Calculated properties

Crystal & Space group & Method & Remark & Formation energy per atom [eV per atom] \\
\hline
N$_{6}$Ta$_{5}$W & P$\bar{6}$ & HSE06 hybrid DFT & doubtful: it includes the strain energy of another functional's geometry & -1.1 \\